DFT results

diamond-cubic germanium [Fd-3m], point defect Fe$_{i}$, at the measured lattice, charge +1, spin 3/2, about C3v symmetry, nucleus: Fe with 10 Ge at 2.52 to 2.92 Å, part of the defect and with the most spin
functional: HSE06
remark: transition-metal guests' couplings missed their lab check; the orbital term is left out, and may be large
⁵⁷Fe isotropic HFC constant: -14.0 MHz
⁵⁷Fe dipolar hyperfine parameter A$_{dip}$ (A∥ = A$_{iso}$ + 2A_dip): 1.83 MHz

HfZrO4 [Pc], C on O's site next to interstitial H, on the O site with 1 Hf + 2 Zr neighbours at a mean 2.11 Å, net spin 0 μB at charge +3 and 1 μB at charge +2, in a metastable form at charge +2
functional: HISS + one-dimensional multiphonon theory with HSE06 coupling
remark: it has rearranged away from the named sites; one charge is never the lowest (negative U); the carrier changes its orbital on the way; the host also self-traps holes; depends on where the coupling is taken; such values missed their lab check badly, and real capture can be far faster
direct non-radiative multiphonon capture cross-section for holes at 300 K, defect initially in charge state +2: 3.6e-20 cm²